{"formula": "cubic Co", "sg": "Fm3̄m", "case": "copper as a solute on the (111) face, copper coverage of one atom per 7.3 Å of step, on unreconstructed vicinal (332) with terraces of width 11.3 Å and close-packed B steps exposing triangular microfacets", "xc": "RPBE on rescaled PBEsol geometries", "remark": "the same calculation in r2SCAN+rVV10 missed its lab check", "terrace-to-step segregation energy (lowest-energy site on each, positive for enrichment at steps) [eV]": 0.25, "change in step energy per unit length on moving Cu from the terrace to the step [meV/Å]": -33, "dilute-limit Boltzmann estimate of log10(best step site occupancy/best terrace site occupancy) at 25 °C": 4.3, "dilute-limit Boltzmann estimate of log10(best step site occupancy/best terrace site occupancy) at 200 °C": 2.7, "dilute-limit Boltzmann estimate of log10(best step site occupancy/best terrace site occupancy) at 400 °C": 1.9}
{"formula": "cubic Cu", "sg": "Fm3̄m", "case": "cobalt as a solute on the (111) face, unreconstructed vicinal (557), step type: A (close-packed, square microfacet), terrace width: 12.4 Å, coverage: 1 Co/7.6 Å of step", "xc": "RPBE on rescaled PBEsol geometries", "remark": "the same calculation in r2SCAN+rVV10 missed its lab check; the binding is too near zero to tell its sign", "terrace-to-step segregation energy (lowest-energy site on each, positive for enrichment at steps) [eV]": 0.05, "change in step energy per unit length on moving Co from the terrace to the step [meV/Å]": -6, "dilute-limit Boltzmann estimate of log10(best step site occupancy/best terrace site occupancy) at 25 °C": 0.8, "dilute-limit Boltzmann estimate of log10(best step site occupancy/best terrace site occupancy) at 200 °C": 0.5, "dilute-limit Boltzmann estimate of log10(best step site occupancy/best terrace site occupancy) at 400 °C": 0.4}
{"formula": "cubic Ir", "sg": "Fm3̄m", "case": "silver as a solute on the (111) face, silver coverage of one atom per 8.1 Å of step, on unreconstructed vicinal (332) with terraces of width 12.5 Å and close-packed B steps exposing triangular microfacets", "xc": "RPBE on rescaled PBEsol geometries", "remark": "the same calculation in r2SCAN+rVV10 missed its lab check; a single point with large forces left, so relaxing it would change the energy", "terrace-to-step segregation energy (lowest-energy site on each, positive for enrichment at steps) [eV]": 0.30, "change in step energy per unit length on moving Ag from the terrace to the step [meV/Å]": -36, "dilute-limit Boltzmann estimate of log10(best step site occupancy/best terrace site occupancy) at 25 °C": 5.1, "dilute-limit Boltzmann estimate of log10(best step site occupancy/best terrace site occupancy) at 200 °C": 3.2, "dilute-limit Boltzmann estimate of log10(best step site occupancy/best terrace site occupancy) at 400 °C": 2.3}